{"compound": "SbF3", "space_group": "Ama2", "method": "the Bethe-Salpeter equation (on r2SCAN's bands)", "S1 exciton binding energy (BSE) [eV]": 1.465, "energy separation from S1 to the first bright excitonic state [meV]": 0.000, "total oscillator strength per unit volume of the lowest-energy bright exciton [per nm³]": 9.23, "polarization-maximized oscillator strength of the lowest bright excitonic transition [per nm³]": 27.7, "exciton singlet–triplet splitting [meV]": 1101.8}
{"compound": "Mg2SnCl6", "space_group": "P-31m", "method": "the Bethe-Salpeter equation (on r2SCAN's bands)", "S1 exciton binding energy (BSE) [eV]": 0.856, "energy separation from S1 to the first bright excitonic state [meV]": 0.000, "total oscillator strength per unit volume of the lowest-energy bright exciton [per nm³]": 0.46, "polarization-maximized oscillator strength of the lowest bright excitonic transition [per nm³]": 1.4, "exciton singlet–triplet splitting [meV]": 1114.3}
{"compound": "Na2CN2", "space_group": "C2/m", "method": "the Bethe-Salpeter equation (on r2SCAN's bands)", "S1 exciton binding energy (BSE) [eV]": 1.295, "energy spacing from the lowest singlet (S1) to the first bright excitonic state [meV]": 976, "exciton singlet–triplet splitting [meV]": 680.1}
{"compound": "rock-salt RbBr", "space_group": "Fm-3m", "system": "gap: G0W0", "method": "the Bethe-Salpeter equation (on r2SCAN's bands)", "S1 exciton binding energy (BSE) [eV]": 0.951, "energy separation from S1 to the first bright excitonic state [meV]": 0.000, "total oscillator strength per unit volume of the lowest-energy bright exciton [per nm³]": 7.37, "exciton singlet–triplet splitting [meV]": 158.7}
{"compound": "SeO2", "space_group": "P212121", "method": "the Bethe-Salpeter equation (on r2SCAN's bands)", "S1 exciton binding energy (BSE) [eV]": 1.105, "energy separation from S1 to the first bright excitonic state [meV]": 112, "energy spacing from the lowest singlet exciton (S1) to the first nondark one [meV]": 112, "total oscillator strength per unit volume of the lowest-energy bright exciton [per nm³]": 2.48, "polarization-maximized oscillator strength of the lowest bright excitonic transition [per nm³]": 7.4, "exciton singlet–triplet splitting [meV]": 471.9}
{"compound": "Na2CoAlO4", "space_group": "P2/m", "method": "the Bethe-Salpeter equation (on r2SCAN's bands)", "S1 exciton binding energy (BSE) [eV]": 2.163, "energy separation from S1 to the first bright excitonic state [meV]": 1486, "energy spacing from the lowest singlet exciton (S1) to the first nondark one [meV]": 1478, "exciton singlet–triplet splitting [meV]": 714.8}
{"compound": "LiPS2", "space_group": "C2/c", "method": "the Bethe-Salpeter equation (on r2SCAN's bands)", "S1 exciton binding energy (BSE) [eV]": 0.626, "energy separation from S1 to the first bright excitonic state [meV]": 0.000, "total oscillator strength per unit volume of the lowest-energy bright exciton [per nm³]": 0.90, "polarization-maximized oscillator strength of the lowest bright excitonic transition [per nm³]": 2.7, "exciton singlet–triplet splitting [meV]": 220.3}
{"compound": "cubic BaTiO3", "system": "gap: G0W0", "method": "the Bethe-Salpeter equation (on r2SCAN's bands)", "S1 exciton binding energy (BSE) [eV]": 0.185, "energy separation from S1 to the first bright excitonic state [meV]": 8, "energy spacing from the lowest singlet exciton (S1) to the first nondark one [meV]": 8, "total oscillator strength per unit volume of the lowest-energy bright exciton [per nm³]": 1.48, "polarization-maximized oscillator strength of the lowest bright excitonic transition [per nm³]": 1.5}
{"compound": "K4H3(OH)", "space_group": "Amm2", "method": "the Bethe-Salpeter equation (on r2SCAN's bands)", "S1 exciton binding energy (BSE) [eV]": 0.955, "energy separation from S1 to the first bright excitonic state [meV]": 0.000, "total oscillator strength per unit volume of the lowest-energy bright exciton [per nm³]": 1.56, "polarization-maximized oscillator strength of the lowest bright excitonic transition [per nm³]": 4.7, "exciton singlet–triplet splitting [meV]": 458.6}
{"compound": "Rb2InBrCl2", "space_group": "Immm", "method": "the Bethe-Salpeter equation (on r2SCAN's bands)", "S1 exciton binding energy (BSE) [eV]": 1.052, "energy separation from S1 to the first bright excitonic state [meV]": 0.000, "energy spacing from the lowest singlet exciton (S1) to the first nondark one [meV]": 0.000, "total oscillator strength per unit volume of the lowest-energy bright exciton [per nm³]": 4.23, "polarization-maximized oscillator strength of the lowest bright excitonic transition [per nm³]": 12.7, "exciton singlet–triplet splitting [meV]": 557.5}
{"compound": "CaGeO3 wollastonite", "space_group": "P-1", "system": "gap: G0W0", "method": "the Bethe-Salpeter equation (on r2SCAN's bands)", "S1 exciton binding energy (BSE) [eV]": 0.854, "energy separation from S1 to the first bright excitonic state [meV]": 0.000, "energy spacing from the lowest singlet exciton (S1) to the first nondark one [meV]": 0.000, "total oscillator strength per unit volume of the lowest-energy bright exciton [per nm³]": 0.22, "polarization-maximized oscillator strength of the lowest bright excitonic transition [per nm³]": 0.7, "exciton singlet–triplet splitting [meV]": 233.2}
{"compound": "CaZr(BO3)2", "space_group": "R-3c", "system": "gap: G0W0", "method": "the Bethe-Salpeter equation (on r2SCAN's bands)", "S1 exciton binding energy (BSE) [eV]": 1.343, "energy separation from S1 to the first bright excitonic state [meV]": 0.000, "energy spacing from the lowest singlet exciton (S1) to the first nondark one [meV]": 0.000, "total oscillator strength per unit volume of the lowest-energy bright exciton [per nm³]": 0.19, "polarization-maximized oscillator strength of the lowest bright excitonic transition [per nm³]": 0.6, "exciton singlet–triplet splitting [meV]": 211.8}
{"compound": "KSrGaH6", "space_group": "F-43m", "method": "the Bethe-Salpeter equation (on r2SCAN's bands)", "S1 exciton binding energy (BSE) [eV]": 0.733, "energy separation from S1 to the first bright excitonic state [meV]": 581, "energy spacing from the lowest singlet exciton (S1) to the first nondark one [meV]": 581, "exciton singlet–triplet splitting [meV]": 418.8}
{"compound": "MoO2Cl2", "space_group": "Cmc21", "method": "the Bethe-Salpeter equation (on r2SCAN's bands)", "S1 exciton binding energy (BSE) [eV]": 1.166, "energy separation from S1 to the first bright excitonic state [meV]": 454, "total oscillator strength per unit volume of the lowest-energy bright exciton [per nm³]": 0.23, "polarization-maximized oscillator strength of the lowest bright excitonic transition [per nm³]": 0.7, "exciton singlet–triplet splitting [meV]": 471.6}
{"compound": "Cs2ZrI3Cl3", "space_group": "R3m", "method": "the Bethe-Salpeter equation (on r2SCAN's bands)", "S1 exciton binding energy (BSE) [eV]": 1.134, "energy separation from S1 to the first bright excitonic state [meV]": 95, "exciton singlet–triplet splitting [meV]": 120.8}